Calculated properties

- amorphous Ga-Zn-O with Ga:Zn = 2:1, Ga atom (bonded to 4 O at 1.82 to 1.86 Å) (the highest in coupling of 4 such), quenched sample no. 8, free of defects: r2SCAN with semicore states (remark: such values missed their lab check; a learned potential made the glass) quadrupole coupling C_Q of ⁷¹Ga 17.8 MHz
- amorphous Ga-Zn oxide (Ga:Zn = 5:1), Ga atom (bonded to 4 O; 2.87 Å from the defect) at interstitial H (charge +1; as a hydroxyl; nearest metals Ga at 2.4 Å, Ga at 2.4 Å, Ga at 2.5 Å, Ga at 2.9 Å and Zn at 3.1 Å): r2SCAN (remark: such values missed their lab check; a learned potential made the glass) quadrupole coupling C_Q of ⁷¹Ga 10.0 MHz, field-gradient asymmetry η 0.54
- amorphous In-Ga-O with In:Ga = 1:5, Ga atom (bonded to 4 O; to 5 O without the defect; 2.16 Å from the defect) at an O vacancy with two H 4.0 and 5.8 Å away (charge +2; as one H on metal and a hydroxyl; the missing O was bonded to 3 Ga; the metals nearest to the vacant site are Ga at 2.1 Å, Ga at 2.2 Å, Ga at 2.6 Å, Ga at 2.8 Å and Ga at 3.0 Å): LAK on r2SCAN geometries (remark: such values missed their lab check; a learned potential made the glass; includes a lasting rearrangement of the glass) quadrupole coupling C_Q of ⁷¹Ga -22.0 MHz
- amorphous In-Ga-Zn oxide (In:Ga:Zn = 1:4:1), Ga atom (bonded to 4 O; 3.75 Å from the defect) at an O vacancy (charge +2; the missing O was bonded to 2 Ga and 1 Zn; nearest metals Ga at 2.2 Å, Zn at 2.5 Å, Ga at 2.9 Å, Ga at 3.0 Å and Ga at 3.2 Å): LAK on r2SCAN geometries (remark: such values missed their lab check; a learned potential made the glass; includes a lasting rearrangement of the glass) quadrupole coupling C_Q of ⁷¹Ga 18.8 MHz
- amorphous Ga-Zn-O with Ga:Zn = 1:1, Ga atom (neighbours O at 1.82, 1.86 and 1.95 Å; H at 1.59 Å; nearest metal Zn at 2.95 Å; 1.59 Å from the defect) at an O vacancy holding one H (charge -1; as H on metal; the missing O was bonded to 2 Ga and 1 Zn; nearest metals Ga at 1.9 Å, Zn at 2.1 Å, Ga at 2.6 Å, Zn at 3.0 Å and Zn at 3.1 Å): r2SCAN (remark: such values missed their lab check; a learned potential made the glass; metals trap two of the electrons) quadrupole coupling C_Q of ⁷¹Ga 19.7 MHz, field-gradient asymmetry η 0.62
- In-Ga-Zn oxide (amorphous, 1:3:6 metal atomic ratio), Ga atom (bonded to 5 O; 3.68 Å from the defect) at an O vacancy holding one H (charge +1; as H on metal; the missing O was bonded to 3 In and 1 Zn; nearest metals In at 2.2 Å, In at 2.5 Å, Zn at 2.5 Å, In at 2.5 Å and In at 3.0 Å): r2SCAN (remark: such values missed their lab check; a learned potential made the glass) quadrupole coupling C_Q of ⁷¹Ga -25.4 MHz, field-gradient asymmetry η 0.04
- amorphous Ga-Zn-O with Ga:Zn = 1:2, Ga atom (bonded to 5 O; 3.16 Å from the defect) at an O vacancy holding one H (charge -1; as H on metal; the missing O was bonded to 1 Ga and 2 Zn; nearest metals Zn at 1.5 Å, Ga at 1.6 Å, Zn at 1.9 Å, Ga at 3.2 Å and Zn at 3.2 Å): HSE06 on r2SCAN geometries (remark: such values missed their lab check; a learned potential made the glass; metals trap two of the electrons, and in HSE06 such forms are almost never as stable as charge +1) quadrupole coupling C_Q of ⁷¹Ga -26.3 MHz
- amorphous In-Ga oxide (In:Ga = 1:2), Ga atom (bonded to 4 O; 2.51 Å from the defect) at interstitial H (charge +1; as a hydroxyl; nearest metals Ga at 2.4 Å, Ga at 2.5 Å, In at 2.5 Å, Ga at 2.6 Å and In at 2.8 Å): HSE06 on r2SCAN geometries (remark: such values missed their lab check; a learned potential made the glass) quadrupole coupling C_Q of ⁷¹Ga 13.8 MHz
- In-Ga-Zn oxide (amorphous, 2:3:1 metal atomic ratio), Ga atom (bonded to 4 O at 1.84 to 1.95 Å), quenched sample no. 6, free of defects: r2SCAN with semicore states (remark: such values missed their lab check; a learned potential made the glass) quadrupole coupling C_Q of ⁷¹Ga 19.0 MHz
- In-Ga-Zn oxide (amorphous, 1:2:1 metal atomic ratio), Ga atom (bonded to 4 O; 2.55 Å from the defect) at interstitial H (charge -1; as H on metal; nearest metals In at 1.7 Å, Ga at 1.8 Å, Ga at 2.5 Å, Zn at 3.1 Å and Ga at 3.4 Å): HSE06 on r2SCAN geometries (remark: such values missed their lab check; a learned potential made the glass; usually not the lowest form at this charge; includes a lasting rearrangement of the glass) quadrupole coupling C_Q of ⁷¹Ga 19.7 MHz
- In-Ga-Zn oxide (amorphous, 3:2:1 metal atomic ratio), Ga atom (bonded to 5 O at 1.85 to 2.15 Å), quenched sample no. 6, free of defects: LAK on r2SCAN geometries (remark: such values missed their lab check; a learned potential made the glass) quadrupole coupling C_Q of ⁷¹Ga -5.7 MHz
- Ga2O3 (amorphous), Ga atom (bonded to 5 O; to 4 O without the defect; 2.84 Å from the defect) at an O vacancy (charge 0; the missing O was bonded to 3 Ga; nearest metals Ga at 1.4 Å, Ga at 1.5 Å, Ga at 2.8 Å, Ga at 3.2 Å and Ga at 3.3 Å): LAK on r2SCAN geometries (remark: such values missed their lab check; a learned potential made the glass) quadrupole coupling C_Q of ⁷¹Ga 19.3 MHz